We ran r²SCAN on KHfO₃ in No. 221 and found that its largest atomic moment is 0.34 μB, its magnetisation is 0.16 T, its size of the spin polarisation at Fermi level is 100 % and its lead of parallel spins over the best other order is 25 meV per magnetic atom.
We ran r²SCAN on KTi2W2N5 in R-3m and found that its volume is 10.7 Å³ per atom.
We ran r2SCAN+rVV10 on Cs₂KIn₄B₄N₄ in No. 187 and found that its shear modulus is 23 GPa and its Young's modulus is 59 GPa.
We ran r²SCAN on the (130) surface of Sr3Ni4Ir2As6 in Immm (no spin) and found that its work function is 3.82 eV.
We ran r²SCAN on a (110) slab of MgAgAs-type HfNiSn (no spin) and found that its surface energy is 2.11 J/m².
When CuAl2O4 in P4122 is calculated with r2SCAN+U, the bulk modulus is 215 GPa.
When PbNb₂Mo₄S₁₂ in No. 58 is calculated with r2SCAN+rVV10, the formation energy is -1.05 eV per atom.
We ran r2SCAN+U+rVV10 on CuSO₄ in No. 2 and found that its exfoliation energy is 17.3 meV/Å².